DFT results

Task: estimate the PBEsol result for Ba2BeN2 (I4/mmm) (-1.5% uniaxial strain along [100]).
Answer: elastic strain energy 1.298 meV atom⁻¹ and uniaxial tensile stress (negative in compression) -1.320 GPa

Q: What does PBEsol give for BSi2As (I-42d) (-0.75% biaxial strain in the (001) plane)?
A: The cell volume per atom is 16.0 Å3/atom.